First-principles data

HSE06+D3(BJ) predicts that HfSnPtS6 in P3m1 (on the lattice of HfSnPtSe6) has a calculated electronic band gap of 1.52 eV.
HSE06 hybrid DFT predicts that AuCoO2 in P63/mmc (-0.75% uniaxial strain parallel to [0001]) has a calculated electronic band gap of 1.41 eV.
r²SCAN-L predicts that Na4Y2ScInTe8 in C2/m has a calculated electronic band gap of 0.00 eV.
HSE06 hybrid DFT predicts that YCdAsO in P4/nmm has a calculated electronic band gap of 1.54 eV.
RS-DDH predicts that RbSeO4 in P-1 has a calculated electronic band gap of 7.54 eV.
HSE12s gives C2N2S3 in Pnma a calculated electronic band gap of 3.95 eV.
HSE06 hybrid DFT gives Zr4N2O5 in I4cm (ε_biax = +2% in the (110) plane) a calculated electronic band gap of 3.57 eV.
HSE06 hybrid DFT gives Au3TeSe3Br in R3m a calculated electronic band gap of 1.36 eV.
HSE06 hybrid DFT gives CaHfN2O8 in P-3 a calculated electronic band gap of 5.42 eV.
r2SCAN meta-GGA gives Ba3Sb2Si2 in Immm a calculated electronic band gap of 0.00 eV.
HISS gives CoB in I41/amd a calculated electronic band gap of 0.00 eV. In the lab, CoB (Pnma) shows a band gap of 0 eV (a metal, no gap).
HSE06 hybrid DFT predicts that InAl6P7 in R3m (-2% uniaxial strain parallel to [11-20]) has a calculated electronic band gap of 1.52 eV.
PBE0 gives Bi2Te3 in P-3m1 (ε_biax = +2% in the (0001) plane) a calculated electronic band gap of 1.51 eV. As measured, unstrained Bi2Te3 (R-3m) has a band gap of 0.15 eV (300 K).
DFT-LDA predicts that CuAgIrBr6 in R3 (+2.4% biaxial strain in the (0001) plane) has a calculated electronic band gap of 0.00 eV.
r²SCAN0 predicts that PbLaZnNbO6 in R3 has a calculated electronic band gap of 5.35 eV.
DFT (PBEsol) gives alpha-Ga2O3 in R-3c (under biaxial strain of +2.4% in the (10-10) plane, other dimensions fixed) a calculated electronic band gap of 2.16 eV. Experimentally, unstrained Ga2O3 (α, corundum, R-3c) has a band gap of 5.1 eV.